Simulation summary

When AlZnCa(100) surface [Imm2] (6.8 Å thick) is calculated with r2SCAN, the γ_surf is 1.08 J/m².

We ran LDA on the (11-20) surface of InAl4As4Sb [R3m] (6.2 Å film) (remark: doubtful: it includes the strain energy of another functional's geometry) and found that its γ_surf is 0.81 J/m².